* amorphous indium gallium zinc oxide with an atomic ratio of In:Ga:Zn = 3:2:1, O atom (bonded to 3 In and 1 Ga; 2.55 Å from the defect) at an O vacancy holding two H (charge +2; as one H on metal and a hydroxyl; the missing O was bonded to 2 In, 1 Ga and 1 Zn; nearest metals Ga at 1.9 Å, Zn at 2.4 Å, In at 2.7 Å, In at 3.0 Å and In at 3.7 Å): HSE06 on r2SCAN geometries (remark: such values missed their lab check; a learned potential made the glass) oxygen-17 quadrupolar coupling C_Q 2.41 MHz
* amorphous indium gallium zinc oxide with an atomic ratio of In:Ga:Zn = 2:3:1, O atom (bonded to 1 In and 2 Ga; 3.41 Å from the defect) at interstitial H (charge -1; as a hydroxyl; nearest metals Ga at 2.5 Å, Ga at 2.7 Å, In at 2.8 Å, In at 3.0 Å and Ga at 3.2 Å): HSE06 on r2SCAN geometries (remark: such values missed their lab check; a learned potential made the glass; it may ionize in a larger cell; metals trap two of the electrons, and in HSE06 such forms are almost never as stable as charge +1) oxygen-17 quadrupolar coupling C_Q 4.65 MHz
* amorphous indium gallium zinc oxide with an atomic ratio of In:Ga:Zn = 1:3:2, O atom (bonded to 1 In, 1 Ga and 1 Zn at 1.81 to 2.09 Å), sample 7, generated by quenching, no defect introduced: r²SCAN (remark: such values missed their lab check; a learned potential made the glass) oxygen-17 quadrupolar coupling C_Q 5.12 MHz, electric-field-gradient (EFG) asymmetry η 0.41
* amorphous Ga-Zn-O with Ga:Zn = 1:1, O atom (bonded to 2 Ga and 1 Zn; 3.96 Å from the defect) at an O vacancy (charge 0; the missing O was bonded to 3 Ga; nearest metals Ga at 1.5 Å, Ga at 1.7 Å, Ga at 2.7 Å, Zn at 3.1 Å and Zn at 3.2 Å): HSE06 on r2SCAN geometries (remark: such values missed their lab check; a learned potential made the glass) oxygen-17 quadrupolar coupling C_Q 4.96 MHz
* amorphous indium gallium zinc oxide with an atomic ratio of In:Ga:Zn = 4:1:1, O atom (bonded to 4 In at 2.16 to 2.26 Å), sample 2, generated by quenching, no defect introduced: r2SCAN with semicore states (remark: such values missed their lab check; a learned potential made the glass) oxygen-17 quadrupolar coupling C_Q 1.86 MHz
* InGaZnO4 (amorphous), O atom (bonded to 2 In and 2 Zn; 2.61 Å from the defect) at an O vacancy holding two H (charge +2; as one H on metal and a hydroxyl; the missing O was bonded to 1 In and 2 Ga; nearest metals Ga at 1.9 Å, Ga at 2.1 Å, In at 2.3 Å, Zn at 2.9 Å and Zn at 3.1 Å): LAK on r2SCAN geometries (remark: such values missed their lab check; a learned potential made the glass; includes a lasting rearrangement of the glass) oxygen-17 quadrupolar coupling C_Q -2.65 MHz
* amorphous In-Ga-O with In:Ga = 3:1, O atom (bonded to 3 In and 1 Ga; 3.37 Å from the defect) at interstitial H (charge -1; as H on metal; nearest metals In at 1.8 Å, In at 2.0 Å, Ga at 2.8 Å, In at 3.0 Å and Ga at 3.7 Å): LAK on r2SCAN geometries (remark: such values missed their lab check; a learned potential made the glass; usually not the lowest form at this charge) oxygen-17 quadrupolar coupling C_Q 2.36 MHz
* amorphous indium gallium zinc oxide with an atomic ratio of In:Ga:Zn = 3:1:2, O atom (bonded to 2 In and 1 Ga at 1.85 to 2.45 Å), sample 2, generated by quenching, no defect introduced: r2SCAN with semicore states (remark: such values missed their lab check; a learned potential made the glass) oxygen-17 quadrupolar coupling C_Q -3.13 MHz
* amorphous In-Zn-O with In:Zn = 1:3, O atom (bonded to 2 In and 2 Zn; 3.27 Å from the defect) at interstitial H (charge -1; as H on metal; nearest metals Zn at 1.7 Å, Zn at 1.7 Å, Zn at 2.9 Å, In at 2.9 Å and Zn at 3.1 Å): LAK on r2SCAN geometries (remark: such values missed their lab check; a learned potential made the glass; usually not the lowest form at this charge) oxygen-17 quadrupolar coupling C_Q 2.70 MHz
* amorphous In-Ga-Zn oxide (In:Ga:Zn = 2:1:1), O atom (bonded to 2 In and 1 Zn; 3.99 Å from the defect) at interstitial H (charge -1; as H on metal; nearest metals Zn at 1.7 Å, In at 2.0 Å, Ga at 2.7 Å, In at 3.2 Å and In at 3.3 Å): HSE06 on r2SCAN geometries (remark: such values missed their lab check; a learned potential made the glass; usually not the lowest form at this charge; the sign means little, as η is near 1) oxygen-17 quadrupolar coupling C_Q 5.22 MHz
* amorphous In-Ga-Zn oxide (In:Ga:Zn = 4:2:3), O atom (bonded to 3 In and 1 Zn; 2.88 Å from the defect) at an O vacancy holding one H (charge +1; as H on metal; the missing O was bonded to 1 In, 1 Ga and 2 Zn; nearest metals Zn at 1.8 Å, Zn at 2.1 Å, In at 2.5 Å, Ga at 2.9 Å and Zn at 3.4 Å): r²SCAN (remark: such values missed their lab check; a learned potential made the glass; the sign means little, as η is near 1) oxygen-17 quadrupolar coupling C_Q -2.30 MHz, electric-field-gradient (EFG) asymmetry η 0.93
* amorphous In-Zn oxide (In:Zn = 5:1), O atom (bonded to 3 In; 2.25 Å from the defect) at interstitial H (charge -1; as a hydroxyl; nearest metals In at 2.4 Å, In at 2.7 Å, In at 2.7 Å, In at 2.7 Å and In at 2.8 Å): LAK on r2SCAN geometries (remark: such values missed their lab check; a learned potential made the glass; it may ionize in a larger cell; metals trap two of the electrons, and in HSE06 such forms are almost never as stable as charge +1) oxygen-17 quadrupolar coupling C_Q 5.22 MHz
* amorphous In-Zn oxide (In:Zn = 2:1), O atom (neighbours In at 2.09 Å (which has 4 O), In at 2.18 Å (5 O), In at 2.21 Å (6 O), In at 2.26 Å (5 O); 2.44 Å from the defect) at an O vacancy holding one H (charge +1; as H on metal; the missing O was bonded to 4 In; nearest metals In at 2.1 Å, In at 2.2 Å, In at 2.6 Å, In at 3.0 Å and In at 3.5 Å): r²SCAN (remark: such values missed their lab check; a learned potential made the glass) oxygen-17 quadrupolar coupling C_Q -2.12 MHz, electric-field-gradient (EFG) asymmetry η 0.76
* amorphous In-Ga-Zn oxide (In:Ga:Zn = 1:3:6), O atom (bonded to 4 Zn; 3.62 Å from the defect) at interstitial H (charge -1; as a hydroxyl; nearest metals Zn at 2.4 Å, Zn at 2.4 Å, Zn at 2.6 Å, Zn at 2.7 Å and In at 2.7 Å): LAK on r2SCAN geometries (remark: such values missed their lab check; a learned potential made the glass; it may ionize in a larger cell; metals trap two of the electrons, and in HSE06 such forms are almost never as stable as charge +1; the sign means little, as η is near 1) oxygen-17 quadrupolar coupling C_Q 1.23 MHz
* amorphous In-Ga-Zn oxide (In:Ga:Zn = 5:1:3), O atom (bonded to 2 In and 1 Ga at 1.91 to 2.15 Å), defect-free, quenched sample 3: r2SCAN with semicore states (remark: such values missed their lab check; a learned potential made the glass) oxygen-17 quadrupolar coupling C_Q 5.33 MHz
* amorphous In-Ga-Zn oxide (In:Ga:Zn = 3:1:1), O atom (bonded to 3 In and 1 Ga at 1.88 to 2.38 Å), defect-free, quenched sample 4: r2SCAN with semicore states (remark: such values missed their lab check; a learned potential made the glass) oxygen-17 quadrupolar coupling C_Q -3.35 MHz
* amorphous In-Ga-O with In:Ga = 1:1, O atom (bonded to 2 In and 1 Ga; to 3 In and 1 Ga without the defect; 3.96 Å from the defect) at interstitial H (charge -1; as a hydroxyl; nearest metals In at 2.4 Å, Ga at 2.5 Å, In at 2.5 Å, In at 2.7 Å and Ga at 3.0 Å): r²SCAN (remark: such values missed their lab check; a learned potential made the glass; metals trap two of the electrons, and in HSE06 such forms are almost never as stable as charge +1; includes a lasting rearrangement of the glass) oxygen-17 quadrupolar coupling C_Q 4.80 MHz, electric-field-gradient (EFG) asymmetry η 0.25
* amorphous In-Zn-O with In:Zn = 1:1, O atom (bonded to 1 In and 3 Zn; to 2 In and 2 Zn without the defect; 3.82 Å from the defect) at interstitial H (charge -1; as a hydroxyl; nearest metals Zn at 2.5 Å, Zn at 2.6 Å, Zn at 2.7 Å, In at 2.8 Å and Zn at 3.0 Å): LAK on r2SCAN geometries (remark: such values missed their lab check; a learned potential made the glass; it may ionize in a larger cell; metals trap two of the electrons, and in HSE06 such forms are almost never as stable as charge +1; includes a lasting rearrangement of the glass) oxygen-17 quadrupolar coupling C_Q -2.80 MHz
* amorphous indium gallium zinc oxide with an atomic ratio of In:Ga:Zn = 2:1:2, O atom (bonded to 1 In, 1 Ga and 2 Zn at 1.94 to 2.22 Å), sample 1, generated by quenching, no defect introduced: r²SCAN (remark: such values missed their lab check; a learned potential made the glass) oxygen-17 quadrupolar coupling C_Q -2.09 MHz, electric-field-gradient (EFG) asymmetry η 0.80
* amorphous indium gallium zinc oxide with an atomic ratio of In:Ga:Zn = 10:1:1, O atom (bonded to 4 In at 2.11 to 2.31 Å), sample 1, generated by quenching, no defect introduced: r2SCAN with semicore states (remark: such values missed their lab check; a learned potential made the glass) oxygen-17 quadrupolar coupling C_Q 1.82 MHz
* amorphous indium gallium zinc oxide with an atomic ratio of In:Ga:Zn = 2:2:1, O atom (bonded to 3 In; to 2 In and 1 Zn without the defect; 3.79 Å from the defect) at interstitial H (charge -1; as a hydroxyl; nearest metals Ga at 2.4 Å, Zn at 2.4 Å, Ga at 2.6 Å, In at 2.8 Å and Zn at 2.9 Å): HSE06 on r2SCAN geometries (remark: such values missed their lab check; a learned potential made the glass; it may ionize in a larger cell; metals trap two of the electrons, and in HSE06 such forms are almost never as stable as charge +1) oxygen-17 quadrupolar coupling C_Q 5.18 MHz
* amorphous Ga-Zn oxide (Ga:Zn = 1:2), O atom (bonded to 1 Ga and 3 Zn; 2.78 Å from the defect) at interstitial H (charge -1; as a hydroxyl; nearest metals Zn at 2.4 Å, Ga at 2.4 Å, Zn at 2.4 Å, Zn at 2.7 Å and Zn at 2.7 Å): r²SCAN (remark: such values missed their lab check; a learned potential made the glass; metals trap two of the electrons, and in HSE06 such forms are almost never as stable as charge +1) oxygen-17 quadrupolar coupling C_Q 3.31 MHz, electric-field-gradient (EFG) asymmetry η 0.74
* amorphous Ga-Zn oxide (Ga:Zn = 1:5), O atom (bonded to 1 Ga and 2 Zn; 2.98 Å from the defect) at interstitial H (charge +1; as a hydroxyl; nearest metals Zn at 2.3 Å, Zn at 2.4 Å, Zn at 2.5 Å, Zn at 2.7 Å and Zn at 3.0 Å): HSE06 on r2SCAN geometries (remark: such values missed their lab check; a learned potential made the glass) oxygen-17 quadrupolar coupling C_Q 3.67 MHz
* amorphous indium gallium zinc oxide with an atomic ratio of In:Ga:Zn = 1:2:1, O atom (bonded to 3 In and 1 Ga at 1.85 to 2.53 Å), sample 2, generated by quenching, no defect introduced: r2SCAN with semicore states (remark: such values missed their lab check; a learned potential made the glass; the sign means little, as η is near 1) oxygen-17 quadrupolar coupling C_Q 3.86 MHz
* amorphous In-Zn-O with In:Zn = 1:2, O atom (bonded to 4 In; 3.19 Å from the defect) at interstitial H (charge +1; as a hydroxyl; nearest metals Zn at 2.4 Å, Zn at 2.6 Å, Zn at 2.6 Å, In at 2.7 Å and Zn at 2.8 Å): HSE06 on r2SCAN geometries (remark: such values missed their lab check; a learned potential made the glass) oxygen-17 quadrupolar coupling C_Q -2.08 MHz
* amorphous In-Ga-Zn oxide (In:Ga:Zn = 1:1:4), O atom (bonded to 1 Ga and 3 Zn; 2.87 Å from the defect) at an O vacancy holding two H (charge +2; as one H on metal and a hydroxyl; the missing O was bonded to 2 Ga and 1 Zn; nearest metals Ga at 1.8 Å, Zn at 1.9 Å, Ga at 2.0 Å, Ga at 3.2 Å and Ga at 3.4 Å): r²SCAN (remark: such values missed their lab check; a learned potential made the glass) oxygen-17 quadrupolar coupling C_Q -3.23 MHz, electric-field-gradient (EFG) asymmetry η 0.12
* Ga2O3 (amorphous), O atom (bonded to 3 Ga; 3.47 Å from the defect) at an O vacancy holding one H (charge -1; as H on metal; the missing O was bonded to 3 Ga; nearest metals Ga at 1.6 Å, Ga at 1.6 Å, Ga at 2.1 Å, Ga at 3.3 Å and Ga at 3.4 Å): r²SCAN (remark: such values missed their lab check; a learned potential made the glass; metals trap two of the electrons, and in HSE06 such forms are almost never as stable as charge +1) oxygen-17 quadrupolar coupling C_Q 5.41 MHz, electric-field-gradient (EFG) asymmetry η 0.41
* In2O3 (amorphous), O atom (bonded to 3 In at 2.07 to 2.14 Å), sample 2, generated by quenching, no defect introduced: r2SCAN with semicore states (remark: such values missed their lab check; a learned potential made the glass) oxygen-17 quadrupolar coupling C_Q 4.68 MHz
* amorphous indium gallium zinc oxide with an atomic ratio of In:Ga:Zn = 1:1:2, O atom (bonded to 2 In, 1 Ga and 1 Zn; to 2 In and 1 Ga without the defect; 2.70 Å from the defect) at an O vacancy holding two H (charge 0; as two H on metals; the missing O was bonded to 1 In and 3 Zn; nearest metals Zn at 1.8 Å, In at 2.1 Å, Zn at 2.1 Å, Zn at 2.6 Å and Zn at 3.5 Å): LAK on r2SCAN geometries (remark: such values missed their lab check; a learned potential made the glass) oxygen-17 quadrupolar coupling C_Q 4.53 MHz
* amorphous In-Ga-O with In:Ga = 1:2, O atom (bonded to 3 In and 1 Ga at 1.83 to 2.29 Å), sample 2, generated by quenching, no defect introduced: HSE06 on r2SCAN geometries (remark: such values missed their lab check; a learned potential made the glass) oxygen-17 quadrupolar coupling C_Q -2.47 MHz